Crystal & Case & Method & Remark & Energy relative to the bulk monoclinic (P21/c) phase and free HF and H2O at 0 K [meV per cation] \\
\hline
a free-standing (111) film of 8 cation layers cut from polar orthorhombic (Pca21) HfO2 & polar axis c, with 4 × (O replaced by 2 F) on each face per 45 Å² cell & r2SCAN+rVV10 & not checked against measurements; includes the effect of the field from its faces' net charge & -99.2 \\